According to r²SCAN+rVV10, Cd₃Sn₃Se₂Te₄ (Cm, monoclinic) has an atomic volume of 28.2 Å3/atom.

According to r²SCAN, Ti8AgPdZn2 (I4/mmm) (+1% uniaxial strain along [001]) has an atomic volume of 16.3 Å3/atom.

According to r²SCAN, Cu4InAl (C2/m) has an atomic volume of 13.5 Å3/atom.

At the r²SCAN level, KLaTi₂O₆ (potassium lanthanum titanium oxide) (C2/m, monoclinic) shows an atomic volume of 16.9 Å3/atom.